* Si0.5Ge0.5(100)-(2×1) with one F per dimer atom, etch step F(g) → F (on the site's own Si), with the surface's Si-Si parted (the first reaction of F• near the Si-Ge dimer bond of (*GeF)(*Si)2SiF), at a site where one Si atom starts bonded to F at 1.59, Si at 2.35, Si at 2.36, Ge at 2.47 Å, 1.22 nm² cell: rev-vdW-DF2//r2SCAN+rVV10 (remark: r2SCAN+rVV10 missed its lab check on barriers; a barrierless path may exist; a lower path may exist; another bond may react more easily; its electronic state is in doubt; one random arrangement of the alloy; semilocal DFT tends to lower or remove radicals' barriers; the etchant has already bound at the start; the saddle covers only part of the step; the saddle may be that of another motion) reverse barrier (from an intermediate) 0.71 eV
* Pt(CH3)3Cp adsorbed on Si-terminated PtSi(011) (axes b < a < c) precovered with 3.8 CH3 per nm², 1.58 nm² cell: optB88-vdW//rev-vdW-DF2 (remark: the same calculation in rev-vdW-DF2 missed its lab check on clean surfaces) formation energy (against Pt(CH3)3Cp(g)) -1.78 eV
* In-Zn-O in the amorphous phase (In:Zn at. ratio 1:3), O atom (of a hydroxyl; neighbours Zn at 2.00 Å (which has 4 O), Zn at 2.08 Å (4 O), Zn at 2.10 Å (4 O); H at 0.972 Å; 0.97 Å from the defect) at interstitial H (charge -1; as a hydroxyl; nearest metals In at 2.5 Å, Zn at 2.5 Å, Zn at 2.6 Å, Zn at 2.6 Å and Zn at 2.7 Å): r2SCAN (remark: not checked against measurements; a learned potential made the glass; it may ionize in a larger cell; metals trap two of the electrons, and in HSE06 such forms are almost never as stable as charge +1; includes a lasting rearrangement of the glass; without the cell's charged background, about 0.2 eV higher per unit of positive charge; with the core hole its sign may differ) initial-state O 1s binding-energy shift (relative to its element's mean in the defect-free film) 1.12 eV, initial-state O 1s binding-energy shift (relative to the same atom without the defect) 0.88 eV
* amorphous Al2O3 capacitor with TiN(001) electrodes and 5.2 excess O atoms per nm², Si on Al's site (2.2 Å into the amorphous Al2O3 from the electrode's outer plane; nearest its centre are Si at 0.0 Å, O at 1.7 Å and O at 1.8 Å) in a stack: PBEsol on r2SCAN geometries (remark: atoms' shifts narrowly missed their lab check; one small model of the interface; the stack has a lower, rebuilt form) initial-state Ti 2p binding-energy shift caused by the defect (mean over 2 atoms 3.1 Å from the defect's centre, the 3rd highest in value of 3 sorts there) -0.03 eV, initial-state Ti 2p binding-energy shift caused by the defect (one atom 3.1 Å from the defect's centre, the 2nd highest in value of 3 sorts there) 0.04 eV, initial-state Ti 2p binding-energy shift caused by the defect (one atom 3.1 Å from the defect's centre, the highest in value of 3 sorts there) 0.10 eV, initial-state O 1s binding-energy shift caused by the defect (mean over 2 atoms 3.2 Å from the defect's centre) 0.11 eV, initial-state Al 2p binding-energy shift caused by the defect (one atom 3.3 Å from the defect's centre) 0.23 eV